With LDA, we obtain for Al3GaP4 [P-43m] (remark: doubtful: it includes the strain energy of another functional's geometry) an energy of formation of -0.55 eV per atom.